Formula, Symmetry, System, Functional, Result
ordered W0.6Mo0.4C, P-6m2, -, DFT-PBEsol, average DOS within approximately ±0.2 eV of the Fermi level 0.178 states/eV per atom; G_Hill 286.8 GPa; VRH Young's modulus 692.3 GPa; c11 715.1 GPa; c12 225.7 GPa; c13 182.0 GPa
TiMoNiAl, F-43m, -, hybrid DFT (HSE06), average DOS within approximately ±0.2 eV of the Fermi level 1.073 states/eV per atom; average electron speed at the Fermi level 2.715 10⁵ m/s; G_Hill 58.72 GPa; VRH Young's modulus 158.2 GPa; c11 259.7 GPa; c12 128.7 GPa
BaPtZnIn, R3m, +1.5% uniaxial strain along [0001], HSE12s+SOC, average DOS within approximately ±0.2 eV of the Fermi level 0.450 states/eV per atom; average electron speed at the Fermi level 5.184 10⁵ m/s
CaInLaSn, F-43m, -, LAK, average DOS within approximately ±0.2 eV of the Fermi level 0.529 states/eV per atom; average electron speed at the Fermi level 6.901 10⁵ m/s
Cu2In, C2/c, -, HSE12s, average DOS within approximately ±0.2 eV of the Fermi level 0.249 states/eV per atom
Ti2MnB2, Cmmm, -, hybrid DFT (HSE06), average DOS within approximately ±0.2 eV of the Fermi level 0.180 states/eV per atom
BaPtZn, P63/mmc, +1% [11-20] uniaxial strain, OFR2, average DOS within approximately ±0.2 eV of the Fermi level 0.430 states/eV per atom
CuNbZn2, P4/mmm, -, vdW-DF-C09, average DOS within approximately ±0.2 eV of the Fermi level 0.381 states/eV per atom; average electron speed at the Fermi level 6.575 10⁵ m/s